| Crystal | Space group | Method | Result |
|---|---|---|---|
| Ba₂CrO₄ | #62 | r²SCAN+U | μ_0M_s 0.098 T |
| Zr6MnFe | Amm2 | DFT-r2SCAN | μ_0M_s 0.24 T; spin polarisation P(E_F) -10 % |
| Sr3U2PuN6 | C2/m | DFT-r2SCAN | μ_0M_s 0.46 T; spin polarisation P(E_F) 77 % |
| MgRh₂Cu | #123 | DFT-r2SCAN | μ_0M_s 0.19 T; spin polarisation P(E_F) -13 % |
| Pb2MnUO6 | C2/m | r²SCAN+U | μ_0M_s 0.40 T |
| MnHfN₂ | #141 | DFT-r2SCAN | μ_0M_s 1.16 T; spin polarisation P(E_F) -6 % |
| InPuCl₄ | #15 | r²SCAN+rVV10 | μ_0M_s 0.32 T |
| AgZnCr₄S₈ | #216 | DFT-r2SCAN | μ_0M_s 0.50 T; spin polarisation P(E_F) 91 % |
| AgNi2O4 | R-3m | r²SCAN+U | μ_0M_s 0.15 T; spin polarisation P(E_F) 100 % |
| ScFeSi | I4/mmm | DFT-r2SCAN | μ_0M_s 0.51 T; spin polarisation P(E_F) -28 % |
| Ti₂PdSn | #139 | DFT-r2SCAN | μ_0M_s 0.37 T; spin polarisation P(E_F) 53 % |
| Nb₆GaSb | #200 | DFT-r2SCAN | μ_0M_s 0.082 T; spin polarisation P(E_F) -9 % |
| Sc7Pt3 | P63mc | DFT-r2SCAN | μ_0M_s 0.15 T; spin polarisation P(E_F) 32 % |
| AcAmZr₂O₇ | #74 | DFT-r2SCAN | μ_0M_s 0.44 T |
| KPu₂SnCl₈ | #10 | r²SCAN+U | μ_0M_s 0.33 T; spin polarisation P(E_F) 100 % |
| Sc₆CuSn₂ | #189 | DFT-r2SCAN | μ_0M_s 0.25 T; spin polarisation P(E_F) 55 % |
| Y₄GaAl | #15 | DFT-r2SCAN | μ_0M_s 0.13 T; spin polarisation P(E_F) 19 % |
| TlPuCl₄ | #15 | r²SCAN+rVV10 | μ_0M_s 0.32 T |
| Ta₄VMn₅ | #123 | DFT-r2SCAN | μ_0M_s 0.13 T; spin polarisation P(E_F) 29 % |
| Cr(NH₃)₃Br₃ | #2 | r²SCAN+U+rVV10 | μ_0M_s 0.18 T |
| Ba6RuAg | P-31c | DFT-r2SCAN | μ_0M_s 0.021 T; spin polarisation P(E_F) -5 % |
| Pu₂BrF₄ | #166 | DFT-r2SCAN | μ_0M_s 1.06 T; spin polarisation P(E_F) 100 % |
| Zr₈FeRh₃ | #21 | DFT-r2SCAN | μ_0M_s 0.11 T; spin polarisation P(E_F) 0.0 % |
| Cr₂Ni₉Ga | #123 | DFT-r2SCAN | μ_0M_s 0.31 T; spin polarisation P(E_F) 88 % |
| Cs₄UNp₃Se₈ | #166 | r²SCAN+rVV10 | μ_0M_s 0.32 T; spin polarisation P(E_F) 100 % |
| BaSr₅Ca₆ | #71 | DFT-r2SCAN | μ_0M_s 0.029 T; spin polarisation P(E_F) -19 % |
| V5Te8 | P-3m1 | r²SCAN+rVV10 | μ_0M_s 0.33 T; spin polarisation P(E_F) 84 % |
| Sc₂CoNi | #123 | DFT-r2SCAN | μ_0M_s 0.14 T; spin polarisation P(E_F) 42 % |
| Ce₃Ir₂B₂N₃ | #139 | DFT-r2SCAN | μ_0M_s 0.20 T; spin polarisation P(E_F) 58 % |
| SrCa₃Cu | #221 | DFT-r2SCAN | μ_0M_s 0.00 T; spin polarisation P(E_F) -7 % |
| TlIn₂NpBr₆ | #146 | r²SCAN+rVV10 | μ_0M_s 0.13 T |
| ZrFe₄Sn | #216 | DFT-r2SCAN | μ_0M_s 1.26 T; spin polarisation P(E_F) -39 % |